Calculated properties

Compound & Symmetry & Case & Theory & Result \\
\hline
KAu4Sn2 & I-4c2 & - & DFT (r2SCAN) & field gradient Vzz (Au) -15.5 ×10²¹ V/m²; field gradient's asymmetry (Au) 0.80 \\
AuBaIrSb$_2$ & P4/nmm & Mössbauer hyperfine parameters of 197Au & r²SCAN+rVV10 & quadrupole splitting (Au) -1.01 mm/s; field gradient Vzz (Au) -9.57 ×10²¹ V/m²; field gradient's asymmetry (Au) 0.00 \\
Lu$_2$Pt & Pnma & - & DFT (r2SCAN) & field gradient Vzz (Pt) 15.4 ×10²¹ V/m²; field gradient's asymmetry (Pt) 0.73 \\
AgAu$_2$CaGa & I-4m2 & Mössbauer hyperfine parameters of 197Au & DFT (r2SCAN) & quadrupole splitting (Au) -2.75 mm/s; field gradient Vzz (Au) -25.9 ×10²¹ V/m²; field gradient's asymmetry (Au) 0.14 \\